{"compound": "amorphous multicomponent oxide with In, Ga and Zn cations in a mole ratio of 10:1:1", "system": "O atom (bonded to 4 In; to 3 In without the defect; 2.41 Å from the defect) at interstitial H (charge -1; as H on metal; nearest metals In at 1.9 Å, In at 2.2 Å, In at 2.6 Å, In at 3.2 Å and In at 3.3 Å)", "method": "LAK on r²SCAN geometries", "remark": "such values missed their lab check; a learned potential made the glass; usually not the lowest form at this charge", "electric quadrupole coupling constant C_Q of the O-17 nucleus [MHz]": 2.15}
{"compound": "amorphous In-Ga-Zn oxide (In:Ga:Zn = 2:1:1)", "system": "O atom (bonded to 4 In at 2.15 to 2.45 Å), defect-free, quenched sample 4", "method": "r²SCAN", "remark": "such values missed their lab check; a learned potential made the glass", "electric quadrupole coupling constant C_Q of the O-17 nucleus [MHz]": 2.72, "asymmetry parameter η of the electric field gradient tensor": 0.58}
{"compound": "a-InGaZnO4 cooled at a rate of 270 × 10¹² K/s", "system": "O atom (bonded to 1 In, 1 Ga and 1 Zn at 1.79 to 2.16 Å), defect-free, melt-quenched sample 2", "method": "r²SCAN with semicore states", "remark": "such values missed their lab check; a learned potential made the glass", "electric quadrupole coupling constant C_Q of the O-17 nucleus [MHz]": -4.06}
{"compound": "a-InGaO (In:Ga = 1:2)", "system": "O atom (bonded to 2 In and 2 Ga at 1.94 to 2.21 Å), defect-free, melt-quenched sample 1", "method": "r²SCAN", "remark": "such values missed their lab check; a learned potential made the glass", "electric quadrupole coupling constant C_Q of the O-17 nucleus [MHz]": 1.82, "asymmetry parameter η of the electric field gradient tensor": 0.19}
{"compound": "amorphous multicomponent oxide with In, Ga and Zn cations in a mole ratio of 4:1:1", "system": "O atom (bonded to 3 In and 1 Zn; 3.33 Å from the defect) at an O vacancy holding one H (charge -1; as H on metal; the missing O was bonded to 2 In and 1 Ga; nearest metals In at 1.7 Å, In at 1.8 Å, In at 2.1 Å, In at 3.0 Å and In at 3.6 Å)", "method": "r²SCAN", "remark": "such values missed their lab check; a learned potential made the glass; it may ionize in a larger cell; metals trap two of the electrons, and in HSE06 such forms are almost never as stable as charge +1", "electric quadrupole coupling constant C_Q of the O-17 nucleus [MHz]": 3.08, "asymmetry parameter η of the electric field gradient tensor": 0.38}
{"compound": "amorphous multicomponent oxide with In, Ga and Zn cations in a mole ratio of 3:2:1", "system": "O atom (bonded to 2 In and 1 Ga; 3.40 Å from the defect) at an O vacancy (charge +2; the missing O was bonded to 2 In and 1 Ga; nearest metals In at 2.0 Å, In at 2.4 Å, Ga at 2.6 Å, Ga at 3.0 Å and Ga at 3.4 Å)", "method": "r²SCAN", "remark": "such values missed their lab check; a learned potential made the glass", "electric quadrupole coupling constant C_Q of the O-17 nucleus [MHz]": 5.69, "asymmetry parameter η of the electric field gradient tensor": 0.74}
{"compound": "amorphous multicomponent oxide with In, Ga and Zn cations in a mole ratio of 1:3:2", "system": "O atom (bonded to 1 In and 2 Ga at 1.83 to 2.30 Å), defect-free, melt-quenched sample 3", "method": "LAK on r²SCAN geometries", "remark": "such values missed their lab check; a learned potential made the glass", "electric quadrupole coupling constant C_Q of the O-17 nucleus [MHz]": -2.64}
{"compound": "amorphous multicomponent oxide with In, Ga and Zn cations in a mole ratio of 3:1:1", "system": "O atom (bonded to 2 In and 1 Ga at 1.86 to 2.20 Å), defect-free, melt-quenched sample 2", "method": "r²SCAN with semicore states", "remark": "such values missed their lab check; a learned potential made the glass", "electric quadrupole coupling constant C_Q of the O-17 nucleus [MHz]": 5.00}